crystal; space group; case; method; remark; result
Ru2Al3; I4/mmm, tetragonal; Pt diffusion by exchange with a vacancy, starting from Pt on Al's site and a vacancy of Al, whose lowest pair has Pt moved to Ru's site, rich limits set by the pure elements or spontaneous vacancies, ignoring other compounds; r2SCAN; "this method missed its lab check; an upper bound; diffusion in real samples may be far faster"; "activation energy of diffusion with equilibrium vacancies, Ru-rich 2.76 eV; activation energy of diffusion with equilibrium vacancies, Al-rich 4.04 eV"
ScAl; Pm-3m, cubic; Mo diffusion by exchange with a vacancy, starting from Mo on Sc's site and a vacancy of Sc, whose lowest pair has Mo moved to Al's site, rich limits set by the pure elements or spontaneous vacancies, ignoring other compounds; r2SCAN; "this method missed its lab check; the whole cell distorts, so it may depend on the cell's size; diffusion in real samples may be far faster"; "activation energy of diffusion with equilibrium vacancies, Sc-rich 2.62 eV; activation energy of diffusion with equilibrium vacancies, Al-rich 1.64 eV"
ruthenium monosilicide; Pm-3m, cubic; Co diffusion by exchange with a vacancy, on Ru's site, paired with a vacancy of Ru, rich limits set by the pure elements or spontaneous vacancies, ignoring other compounds; optB86b-vdW on r²SCAN geometries; "the same calculation in r2SCAN missed its lab check; an upper bound; diffusion in real samples may be far faster"; "activation energy of diffusion with equilibrium vacancies, Ru-rich 4.70 eV; activation energy of diffusion with equilibrium vacancies, Si-rich 4.10 eV"
MoP; P-6m2; Pd migration by the vacancy mechanism, on Mo's site, paired with a vacancy of Mo, rich limits set by the pure elements or spontaneous vacancies, ignoring other compounds; RPBE on r²SCAN geometries; "the same calculation in r2SCAN missed its lab check; a structure wasn't relaxed in its final electronic state; an upper bound; diffusion in real samples may be far faster"; "activation energy of diffusion with equilibrium vacancies, Mo-rich 5.60 eV; activation energy of diffusion with equilibrium vacancies, P-rich 4.35 eV"
zirconium disilicide; Cmcm, orthorhombic; Zn diffusion by exchange with a vacancy, on Si's site, paired with a vacancy of Si, axes c < a < b, rich limits set by the pure elements or spontaneous vacancies, ignoring other compounds; PBEsol on r²SCAN geometries; "the same calculation in r2SCAN missed its lab check; diffusion in real samples may be far faster"; "activation energy of diffusion with equilibrium vacancies, Zr-rich 1.48 eV; activation energy of diffusion with equilibrium vacancies, Si-rich 2.62 eV"
tantalum mononitride; P-6m2, hexagonal; Sn diffusion by exchange with a vacancy, on N's site, paired with a vacancy of N, rich limits set by the pure elements or spontaneous vacancies, ignoring other compounds; r2SCAN; "this method missed its lab check; may not be converged with the cell's size; a structure wasn't relaxed in its final electronic state; diffusion in real samples may be far faster"; "activation energy of diffusion with equilibrium vacancies, Ta-rich 6.50 eV; activation energy of diffusion with equilibrium vacancies, N-rich 9.15 eV"
hafnium; P63/mmc, hexagonal; Mo diffusion by exchange with a vacancy, on Hf's site, paired with a vacancy of Hf; r2SCAN; this method missed its lab check on differences between solutes; "diffusion activation energy at the equilibrium vacancy concentration 3.04 eV; extrinsic diffusion activation energy (fixed vacancy concentration) 0.52 eV"
HfC; Fm-3m; Ru migration by the vacancy mechanism, on C's site, paired with a vacancy of C, rich limits set by the pure elements or spontaneous vacancies, ignoring other compounds; PBEsol on r²SCAN geometries; "the same calculation in r2SCAN missed its lab check; diffusion in real samples may be far faster"; "activation energy of diffusion with equilibrium vacancies, Hf-rich 2.01 eV; activation energy of diffusion with equilibrium vacancies, C-rich 3.22 eV"
trinickel silicide; Pm-3m, cubic; Nb diffusion by exchange with a vacancy, on Ni's site, paired with a vacancy of Ni, rich limits set by the pure elements or spontaneous vacancies, ignoring other compounds; PBEsol on r²SCAN geometries; "the same calculation in r2SCAN missed its lab check; an upper bound; diffusion in real samples may be far faster"; "activation energy of diffusion with equilibrium vacancies, Ni-rich 2.40 eV; activation energy of diffusion with equilibrium vacancies, Si-rich 1.69 eV"